{"formula": "Cu (copper)", "sg": "Fm-3m", "case": "substitutional-interstitial Si-O pair (Si on the Cu site), 108-atom host supercell", "xc": "PBEsol on rescaled r2SCAN geometries", "remark": "not checked against measurements; only an order of magnitude, with no vibrational entropy", "log10 of the equilibrium pairing constant (the pairs' concentration over the product of the lone atoms', all per host atom, in dilute solution at 100 °C)": 9.5, "log10 of the equilibrium pairing constant (the pairs' concentration over the product of the lone atoms', all per host atom, in dilute solution at 400 °C)": 5.7}